We ran r²SCAN on HfOsSi (hafnium osmium silicide) (P-62m) and found that its magnetization M is 0.00 μB/atom.
We ran r²SCAN on Ho3CO2 (C2/c) (remark: 4f moments left out) and found that its magnetization M is 0.00 μB/atom.
When ZnBeSe2 (zinc beryllium selenide) (Pna2_1) is calculated with r²SCAN+rVV10, the magnetization M is 0.00 μB/atom.
We ran rev-vdW-DF2 on intermetallic TiBi (P4/nmm) and found that its magnetization M is 0.00 μB/atom.
We ran r²SCAN on intermetallic Ca4Cu3Al (Pmm2) and found that its magnetization M is 0.00 μB/atom.
We ran r²SCAN+rVV10 on Eu7Er8YTe16 (europium erbium yttrium telluride) (R-3m) (remark: 4f moments left out; the magnetic order is undecided) and found that its magnetization M is 0.22 μB/atom.
We ran r²SCANh on SrMn2P2 (strontium manganese phosphide) (I4/mmm) and found that its magnetization M is 0.00 μB/atom.
When Ag2KAsSe4 (I-42m) is calculated with r²SCAN+rVV10, the magnetization M is 0.00 μB/atom.
When YCI (C2/m) is calculated with r²SCAN+D4, the magnetization M is 0.00 μB/atom.
When Fe2Co3Si (P-3m1) is calculated with r²SCAN, the magnetization M is 1.79 μB/atom.
We ran r²SCAN on LiAgTiF6 (lithium silver titanium fluoride) (P-31c) and found that its magnetization M is 0.00 μB/atom.
We ran r²SCAN on AlTi7N8 (aluminum titanium nitride) (Fm-3m) and found that its magnetization M is 0.00 μB/atom.
When AgCdGaTe3 (silver cadmium gallium telluride) (C222) is calculated with r²SCAN+rVV10, the magnetization M is 0.00 μB/atom.
We ran r²SCAN on Ag8Au(BC4N4)7(CN)4 (Cm) and found that its magnetization M is 0.00 μB/atom.
When rhombohedral YOF (R-3m) is calculated with r²SCAN, the magnetization M is 0.00 μB/atom.
We ran r²SCAN on titanite (TiCaSiO5) (C2/c) and found that its magnetization M is 0.00 μB/atom.